compound & symmetry & system & method & remark & result \\
\hline
beta-oxygen & No. 166 & at 0.5 GPa & CHGNet 0.3.0+D3(BJ) (machine-learned potential) & - & mean atomic volume 19 A^3/atom \\
Nb₈Re & No. 139 & - & PET-OMat-S (machine-learned potential) & - & single-crystal elastic constant C44 15.22 GPa; Poisson's ratio (Voigt–Reuss–Hill average) 0.432; longitudinal wave velocity of the polycrystalline aggregate 4.803 km/s; vt (polycrystal) 1.666 km/s; elastic-constant Debye temperature TD 215.8 K \\
B₄Cr₂Zr & No. 71 & - & DFT-r2SCAN & - & formation energy -0.5 eV/atom \\
Pt2S3Te & Pm & - & rev-vdW-DF2 & - & density of electronic states g(E) within roughly 0.4 eV on either side of the Fermi level 0.258 states/eV per atom \\
CaCu₄EuMg₄ & No. 2 & - & MS-PBEl & doubtful: it includes the strain energy of another functional's geometry & formation energy -0.1 eV/atom \\
Na2LaScTe4 & P2/m & - & DFT-PBEsol & - & mass density 4.965 g/cm^3; average nearest-neighbor distance 3.051 Å; a 7.613 Å; b 4.382 Å; lattice parameter c 7.838 Å; angle between the a and c axes of the conventional cell 108.8 deg \\
LiCaLuF6 & P3 & +1.6% uniaxial strain along [1-100], other dimensions held & DFT-HSE06 & - & calculated smallest direct gap 10.13 eV \\
Ga₂Ge₂O₇ & No. 15 & - & DFT-r2SCAN & - & calculated electronic band gap 3.5 eV \\
ordered Mg₀.₄Zn₀.₆Se & No. 44 & - & DFT-PBEsol & - & hole eff. mass (directional harmonic avg.) 0.348 m_e \\
SnTiZn & No. 194 & - & DFT-HSE06 & - & mean atomic volume 18 A^3/atom \\
BrCl₅Cs₂Pb & No. 107 & - & mBEEF & - & formation energy -1.6 eV/atom \\
AlB4N5 & I-4m2 & -1% biaxial strain in the (100) plane & RS-DDH & - & calculated electronic band gap 5.3 eV \\